r2SCAN+rVV10 predicts that Sn2P2Se6 [Pc] has a magnetic moment of 0.00 μB/atom. r2SCAN+rVV10 gives Zr4P3 [R-3m, No. 166] a magnetic moment of 0.00 μB/atom. HSE gives α-LiNH2 [I-4, No. 82] a magnetic moment of 0.00 μB/atom. r2SCANh predicts that Li4TeO5 [I4/m, No. 87] has a magnetic moment of 0.00 μB/atom. r²SCAN gives CaCdP8 [P1, No. 1] a magnetic moment of 0.00 μB/atom. r²SCAN gives KBaHgBi [F-43m, No. 216] a magnetic moment of 0.00 μB/atom. optB88-vdW gives TlAcTe2 [R-3m, No. 166] a magnetic moment of 0.00 μB/atom. r²SCAN gives Fe5Ni4Ge4 [P-43m, No. 215] a magnetic moment of 1.32 μB/atom. r²SCAN gives Fe3Cr8S16 [P-4m2, No. 115] a magnetic moment of 0.67 μB/atom. GGA-PBE gives RbCrF3 [I4/mcm, No. 140] a magnetic moment of 0.00 μB/atom. HSE gives Mn2SeS [R-3m] a magnetic moment of 0.00 μB/atom. r²SCAN predicts that Ac2Ge2F [Cmcm, No. 63] has a magnetic moment of 0.00 μB/atom.